Relaxed structures from a DFT study of Zn on Hf's site near the interface of amorphous HfO2 on amorphous InGa3Zn2O8

They can include metastable forms and reference structures, such as a clean host or a free molecule. Learned potentials proposed many of the starting structures, and made any amorphous part.

A periodic cell (Ga60Hf79In20O320Zn41), relaxed in HSE06:
520
Lattice="11 11 0 -11 11 0 0 0 25.96" pbc="T T T"
O -4.774 8.422 0.018
Ga 0.821 4.845 0.173
Ga 0.855 15.866 0.178
O 0.617 1.345 0.401
O 0.636 12.347 0.387
Ga -9.209 9.366 0.563
Ga 1.799 9.352 0.562
O 4.517 5.747 0.701
O -6.734 10.99 0.67
O 4.297 10.992 0.662
O 4.475 16.76 0.732
O 0.464 8.102 0.85
O 0.556 19.024 0.783
O -0.744 5.843 0.933
O -7.576 8.466 0.923
O 3.448 8.457 0.887
O -0.761 16.848 0.945
Zn -6.24 12.878 1.017
Zn 4.749 12.905 0.991
In -1.267 2.452 1.107
In -1.243 13.424 1.114
O -3.294 9.95 1.306
O 7.675 9.994 1.284
O 1.817 5.519 1.637
O -3.836 5.859 1.698
Zn -3.708 11.834 1.7
Zn 7.264 11.876 1.69
O 1.803 16.503 1.675
O -3.82 16.854 1.704
Zn -3.944 7.971 1.777
Zn 7.075 7.971 1.795
In -1.218 9.794 1.826
In 9.745 9.847 1.84
O -10.012 10.358 1.941
O 1.051 10.373 1.948
Ga -6.52 9.765 2.092
Ga 4.498 9.782 2.096
Ga -9.617 12.293 2.149
Ga 1.404 12.283 2.142
O 6.205 13.635 2.133
Zn -5.258 15.551 2.128
Zn 5.682 15.596 2.07
O -7.867 13.029 2.189
O 3.149 13.026 2.192
O -4.774 13.592 2.157
Ga 0.509 6.775 2.256
O -2.002 7.769 2.348
Ga 0.484 17.772 2.256
O -1.968 18.829 2.323
O 0.573 3.038 2.393
In 3.471 6.769 2.426
O 0.587 14.01 2.407
O -2.111 3.743 2.547
Ga -2.122 5.631 2.532
O -1.649 11.839 2.481
O 9.319 11.879 2.482
Ga -2.109 16.582 2.521
In 3.435 17.77 2.464
O -2.108 14.703 2.553
Zn 2.603 3.852 2.684
Zn 2.609 14.843 2.703
O -5.802 8.072 2.867
O 5.217 8.081 2.853
O -5.246 11.033 2.98
O 5.765 11.064 2.991
O 1.733 7.849 3.119
O 1.68 18.849 3.149
O 4.221 4.921 3.344
O 4.212 15.914 3.368
O -0.411 5.804 3.539
O -7.698 10.168 3.452
O 3.342 10.162 3.475
O -0.422 16.777 3.539
Zn -3.423 13.814 3.643
Zn 7.532 13.897 3.611
Ga 1.512 9.646 3.73
Ga -9.527 9.654 3.73
Zn -6.975 11.995 3.706
Zn 4.041 12.008 3.716
Ga 0.151 4.08 3.891
Ga 0.16 15.06 3.895
O -0.7 9.619 3.965
O -0.719 20.659 3.988
O 1.175 11.735 4.088
O -9.846 11.76 4.074
O -2.818 6.043 4.303
O -2.833 17.074 4.254
O 1.892 4.294 4.544
In -1.952 7.948 4.497
Ga -4.262 10.634 4.455
Ga 6.739 10.653 4.472
In -0.907 11.768 4.51
In 10.074 11.806 4.517
In -1.956 18.965 4.48
O 1.89 15.277 4.569
Ga -5.562 7.867 4.712
Ga 5.433 7.876 4.713
O -3.908 8.872 4.672
O 7.087 8.885 4.66
O 3.477 6.909 4.875
O -2.982 11.954 4.927
O 3.458 17.899 4.877
O -0.755 2.973 5.042
O 8.019 11.956 4.957
O -0.753 13.946 5.033
O -4.42 14.591 5.045
Ga 3.456 5.067 5.144
O 6.592 14.569 5.094
Ga 3.454 16.055 5.164
O -7.323 12.944 5.279
O 3.682 12.941 5.298
Ga -3.779 16.201 5.519
Ga -3.785 5.189 5.564
O 1.616 9.284 5.584
O 1.608 20.31 5.584
O -5.11 6.43 5.719
O 5.903 6.44 5.715
O -5.131 11.214 5.964
O 5.871 11.22 5.99
In -9.101 12.235 6.026
In 1.91 12.201 6.034
Ga 2.774 8.021 6.141
Zn -5.934 13.908 6.143
Ga 2.753 19.03 6.122
Zn 5.063 13.897 6.181
O -6.431 8.687 6.329
O 4.583 8.68 6.344
O -1.265 7.887 6.449
O -1.252 18.889 6.425
O -0.194 0.33 6.56
O -0.191 11.292 6.557
Zn 0.032 9.289 6.711
Zn 0.009 20.323 6.687
Ga -0.546 3.397 6.814
O 4.067 4.528 6.809
Ga -3.559 12.072 6.758
Ga 7.448 12.08 6.777
Ga -0.533 14.388 6.799
O 4.07 15.527 6.834
Ga -6.262 10.368 7.108
Ga 4.754 10.354 7.13
O -3.019 16.179 7.214
O 1.061 2.638 7.316
O -0.453 5.144 7.293
O -3.049 5.18 7.278
O 1.051 13.596 7.321
O -0.435 16.131 7.282
Zn -5.337 7.233 7.416
Zn 5.69 7.21 7.431
O -7.972 10.998 7.387
O 3.038 10.973 7.403
O -4.676 13.318 7.531
O -1.898 13.307 7.546
O -1.902 2.323 7.584
Ga -1.87 6.606 7.622
O 6.33 13.313 7.575
Ga -1.871 17.617 7.601
O 2.061 7.43 7.723
O 2.054 18.431 7.707
O -2.685 10.747 7.776
O 8.317 10.747 7.794
O -3.588 7.644 8.219
O 7.439 7.637 8.206
Ga -1.081 11.643 8.189
Ga 9.916 11.641 8.207
Zn 0.932 5.896 8.282
Zn 0.933 16.898 8.276
O -5.213 10.395 8.595
O 5.799 10.37 8.62
In -3.289 14.605 8.615
In -3.303 3.6 8.685
Ga 4.223 4.665 8.742
O 0.434 9.78 8.675
O 0.413 20.817 8.661
Ga -3.544 9.407 8.848
Ga 4.209 15.668 8.772
O 4.555 6.643 8.889
O -6.448 6.659 8.887
Ga 7.468 9.385 8.864
Ga -8.793 10.347 8.908
Ga 2.22 10.315 8.925
Zn 1.788 2.662 9.029
Zn 1.793 13.631 9.021
O -7.216 13.88 9.144
O 3.781 13.87 9.148
O -0.793 6.894 9.216
Zn -5.521 12.547 9.161
Zn 5.489 12.533 9.182
O -0.79 17.898 9.191
Ga 2.86 18.396 9.443
Ga 2.868 7.373 9.471
O -4.96 15.633 9.478
O 2.369 5.457 9.592
O -7.533 9.184 9.579
O 3.477 9.16 9.611
O 6.016 15.633 9.558
O 2.385 16.463 9.59
Ga -0.257 8.681 10.035
O -9.028 11.79 9.976
O 1.977 11.762 9.986
O -1.06 11.977 10.02
O 9.906 11.978 10.035
O -3.772 13.011 10.008
Ga -0.266 19.694 10.01
O -2.041 9.322 10.123
O 8.959 9.296 10.137
O 7.192 13.049 10.1
In -4.676 6.637 10.19
In 6.298 6.592 10.254
O -2.086 15.146 10.358
O -2.139 4.162 10.455
O -4.571 8.829 10.466
O 6.446 8.799 10.486
O 1.358 7.815 10.63
Ga -1.438 16.857 10.645
O 1.347 18.838 10.588
O 1.068 3.162 10.734
Ga -1.444 5.868 10.682
Ga -6.121 9.896 10.665
Ga 4.899 9.875 10.679
O -6.146 11.717 10.764
O 4.849 11.699 10.763
O 1.139 14.137 10.754
Ga -2.669 11.908 10.981
Ga 8.321 11.929 11.028
Zn 0.506 11.432 11.148
Zn -10.5 11.465 11.137
O -2.854 6.861 11.159
In -7.654 13.003 11.218
In 3.343 12.991 11.202
O -2.849 17.832 11.171
Ga 1.82 4.794 11.395
Zn -3.736 14.433 11.442
Ga 1.857 15.8 11.392
Zn 7.237 14.475 11.57
O 3.497 4.015 11.694
O -0.029 5.349 11.707
Ga -3.047 8.811 11.668
Ga 7.962 8.776 11.696
O 3.554 15.021 11.678
O -0.01 16.325 11.656
O -5.913 6.682 11.863
O 4.987 6.701 11.854
O 0.108 9.588 11.858
O 0.11 20.614 11.851
In -0.728 3.16 12.049
In -0.706 14.129 11.983
O -3.315 10.685 12.182
O 7.753 10.659 12.225
O -6.465 9.389 12.379
O 4.609 9.429 12.415
O -2.6 13.094 12.446
Ga 1.172 8.019 12.526
O 8.339 13.098 12.517
Ga 4.726 16.07 12.529
Ga 1.136 19.051 12.482
Ga 4.688 5.059 12.557
O -4.736 15.21 12.725
O -0.057 1.284 12.808
O 0.033 12.293 12.834
O 2.122 17.346 12.804
O 2.109 6.289 12.858
O -8.219 11.941 12.902
O 2.859 11.967 12.94
O 6.233 15.145 12.981
Zn 5.676 8.023 13.203
Zn -5.298 8.069 13.177
O 1.231 3.692 13.327
O 1.326 14.759 13.31
O -0.379 7.415 13.449
O -3.393 8.241 13.354
O 7.597 8.208 13.392
O -0.415 18.412 13.372
Zn -0.61 10.396 13.467
Zn 10.368 10.413 13.463
Zn -7.543 10.235 13.614
Zn 3.476 10.208 13.637
O -1.321 4.225 13.817
O -1.254 15.183 13.759
Hf 0.256 16.538 13.825
Hf 0.26 5.512 13.888
Hf 1.522 1.908 14.102
O 2.173 8.584 14.069
Hf -3.59 11.824 14.065
Hf 7.428 11.808 14.098
Hf 1.606 12.994 14.073
O 2.103 19.638 14.055
O 4.381 5.223 14.387
O 4.304 16.26 14.373
Zn -2.062 7.483 14.524
Zn -2.142 18.342 14.531
Zn -5.036 14.982 14.649
Hf 3.242 6.809 14.735
O -2.082 10.671 14.707
O -5.233 13.046 14.676
O 5.746 13.05 14.702
Hf 3.182 17.944 14.694
O 8.933 10.668 14.76
O -6.07 7.947 14.956
O 4.919 7.97 14.995
O -10.429 10.859 15.048
Hf 5.748 15.036 15.044
O 0.491 10.677 15.09
O -4.864 10.621 15.262
O 6.113 10.649 15.268
O -2.481 13.095 15.302
O 1.655 16.705 15.331
O 1.667 5.62 15.395
O 8.462 13.126 15.352
O -7.662 10.584 15.52
O 3.304 10.613 15.529
O -8.045 13.374 15.509
O 3.061 13.494 15.494
O -3.665 16.033 15.511
O -3.658 5.048 15.623
O -0.9 5.932 15.644
O -0.95 16.949 15.56
O 0.313 2.277 15.722
Hf -1.917 15.047 15.715
Hf -1.837 4.074 15.825
O 0.47 13.107 15.752
Hf -6.355 12.041 16.031
Hf 1.629 9.409 16.128
Hf -9.403 9.487 16.137
Hf -1.041 11.799 16.086
Hf 9.947 11.865 16.114
Hf 4.597 12.029 16.097
O -3.028 7.892 16.15
O -3.161 18.69 16.259
Hf -4.822 8.849 16.411
Hf 6.117 8.917 16.443
O 2.718 7.614 16.633
O 2.712 18.697 16.585
O 0.012 8.107 16.742
O -0.016 19.106 16.665
O 5.404 14.949 17.039
O -0.036 15.103 16.987
Hf 0.649 17.183 17.022
Hf 1.816 3.008 17.134
O -0.044 4.115 17.115
Hf 0.696 6.198 17.095
Hf 1.82 13.978 17.14
Hf -3.954 16.885 17.409
O -5.509 7.169 17.534
O -0.944 10.386 17.535
O 10.194 10.386 17.483
O 5.465 7.266 17.587
O -5.033 12.223 17.586
O 5.929 12.216 17.612
O -5.563 15.42 17.618
O -2.5 15.394 17.633
O -2.556 4.251 17.739
Hf -1.826 19.53 17.724
Hf -4.151 5.597 17.809
Hf -1.849 8.475 17.75
O 7.528 9.753 17.819
O -1.479 1.801 17.911
O -3.509 9.665 17.892
O -8.802 10.082 17.889
O 2.178 10.066 17.885
O -1.481 12.859 17.855
O 3.477 12.872 17.884
O -7.457 12.952 17.886
O 2.17 4.834 18.041
O -6.025 9.681 17.955
O 4.945 9.732 17.954
O 2.151 15.835 17.983
Hf -7.31 8.077 18.422
O 1.091 1.741 18.5
Hf 3.684 8.056 18.462
O 1.027 12.768 18.561
O -2.767 6.826 18.691
O -2.698 17.909 18.677
Hf 5.255 13.833 18.801
Hf -0.971 14.676 18.837
Hf -0.957 3.62 18.928
O -0.25 5.756 18.943
Hf -5.709 13.722 18.868
O -4.946 15.758 18.926
O -0.246 16.784 18.873
O 1.655 7.505 19.018
O 1.665 18.538 18.991
Hf -4.584 10.868 19.186
Hf 6.39 10.941 19.202
Hf -0.93 11.466 19.242
Hf 10.075 11.368 19.264
Hf -8.308 11.509 19.283
Hf 2.647 11.487 19.304
O 6.102 15.724 19.447
O -0.851 19.525 19.512
O -0.879 8.396 19.567
O 3.829 17.429 19.641
O 3.808 6.417 19.745
O -4.048 13.087 19.844
O 6.887 13.079 19.804
Hf 1.736 5.613 19.933
Hf 1.763 16.639 19.882
O -6.351 11.921 19.964
O 4.599 11.935 19.986
O -7.736 9.416 20.1
O 3.254 9.414 20.102
O -2.63 10.787 20.098
O 0.758 10.765 20.148
O 8.338 10.79 20.101
O -10.181 10.821 20.196
O -2.2 15.537 20.184
O 0.732 3.864 20.317
O -2.132 4.498 20.318
O 0.691 14.927 20.295
O -1.08 2.027 20.446
O 4.169 14.45 20.43
Hf -1.549 17.492 20.407
Hf -1.559 6.496 20.457
Hf 0.94 8.764 20.523
O -1.178 13.12 20.472
O -6.632 14.478 20.507
Hf 0.988 19.789 20.505
O -4.86 9.746 20.909
O 6.129 9.755 20.938
O 2.317 12.622 21.127
O -8.565 12.654 21.097
Hf 4.7 16.336 21.18
O 0.386 17.821 21.245
Hf 4.597 5.369 21.342
O 0.379 6.789 21.3
O -2.953 7.692 21.337
Hf -3.327 14.239 21.315
Hf 7.512 14.3 21.272
O -2.929 18.691 21.305
Hf 0.6 2.238 21.51
Hf 0.529 13.349 21.534
O 2.625 16.61 21.72
O 2.566 5.54 21.801
Hf -2.9 9.636 21.798
Hf 8.095 9.632 21.798
O -4.403 15.935 21.776
Hf -6.63 9.065 21.871
Hf 4.352 9.081 21.864
O -0.735 9.479 21.943
O -0.744 20.511 21.909
O -4.413 4.942 21.999
O -5.745 7.198 22.003
Hf 4.162 13.021 21.991
O 5.266 7.206 22.05
Hf -6.762 13.024 22.054
O 2.271 8.43 22.152
O 2.271 19.451 22.153
O -1.914 16.645 22.409
O -1.91 5.738 22.536
O -6.732 10.986 22.542
O 4.193 10.982 22.527
O -4.754 13.185 22.544
O 6.17 13.173 22.512
O -2.355 2.796 22.885
O 4.187 14.985 22.894
Hf -3.771 17.662 22.896
Hf -3.802 6.711 22.965
O -2.29 13.814 22.992
O -6.789 14.982 22.967
O 0.466 3.422 23.113
Hf 1.589 6.785 23.103
O 0.456 14.509 23.137
Hf 1.609 17.773 23.058
O 0.448 0.909 23.226
O 0.405 11.958 23.238
O -3.894 8.758 23.446
O 7.213 8.677 23.48
O -2.343 10.748 23.489
O 8.655 10.745 23.493
Hf -0.351 10.169 23.746
Hf -0.358 21.148 23.728
Hf -1.335 4.31 23.8
Hf -1.377 15.421 23.91
O 0.286 19.205 23.941
O 0.317 8.219 23.99
O -6.764 8.933 24.019
O 4.279 8.952 24.017
O -7.84 12.71 24.025
O 3.141 12.725 24.028
O 5.79 5.961 24.424
O 3.09 6.371 24.407
Hf -3.898 13.213 24.449
Hf 7.073 13.233 24.398
O 3.075 17.369 24.392
O 0.264 5.786 24.499
O -5.243 5.982 24.473
O 0.295 16.806 24.513
Hf -7.077 10.861 24.577
Hf 3.906 10.882 24.567
Hf 1.26 2.159 24.675
O -4.922 11.321 24.73
O 6.075 11.32 24.682
Hf 1.244 13.202 24.667
O -2.494 17.521 24.668
O -2.625 6.784 24.779
Hf 4.117 15.5 24.774
Hf 4.115 4.488 24.863
O -2.991 3.997 24.969
O -9.085 10.313 24.974
O 1.925 10.294 24.969
Hf -3.516 9.931 25.136
Hf 7.478 9.944 25.13
O -3.013 14.955 25.064
Hf 4.636 7.469 25.324
Hf -0.842 7.363 25.396
Hf -6.408 7.465 25.366
O -5.605 14.005 25.436
O 5.4 14.025 25.4
Hf -0.826 18.374 25.397
O -0.356 3.484 25.509
O 2.294 3.816 25.479
O -1.403 9.441 25.504
O -0.345 14.51 25.544
O 2.312 14.839 25.469
O -1.413 20.412 25.511
Zn -3.784 5.529 25.789
Zn -3.819 16.531 25.795
O -2.771 12.317 25.909
O 8.198 12.367 25.889
O 6.309 8.352 25.957
